Computed values

W3Mo in P2/m, -1.5% uniaxial strain along [100] by TPSS -> density of states within about 0.2 eV of the Fermi energy 0.485 states/eV per atom
MoCoSi in F-43m, #216, -3% biaxial strain in the (001) plane, other dimensions held by GGA-PBE -> density of states within about 0.2 eV of the Fermi energy 1.229 states/eV per atom, mean Fermi velocity ⟨v_F⟩ 2.059 10⁵ m/s, spin polarization near E_F 33.60 %, maximum local spin moment 0.390 μB
SiIn in I-4m2, #119 by GGA-PBE -> density of states within about 0.2 eV of the Fermi energy 0.483 states/eV per atom, mean Fermi velocity ⟨v_F⟩ 10.29 10⁵ m/s
CoO in P4₂/mmc, #131 by GGA-PBE -> density of states within about 0.2 eV of the Fermi energy 1.186 states/eV per atom, mean Fermi velocity ⟨v_F⟩ 1.510 10⁵ m/s, spin polarization near E_F -64.75 %, maximum local spin moment 0.362 μB [measured: CoO (NaCl type): ordered moment = 3.8 μB (for Co, low temperature, type 2 structure, moment 11.5 deg from [001], neutron diffraction)]